| compound | system | method | remark | highest occupied level relative to vacuum on the atom side [eV] | lowest unoccupied level relative to vacuum on the atom side [eV] |
|---|---|---|---|---|---|
| single Ni atom on free-standing monolayer 1H-MoTe2 with a single Mo vacancy | adsorption site, 62-atom periodic sheet | r2SCAN+rVV10 | the spin state depends on the k-mesh | -4.81 | -4.45 |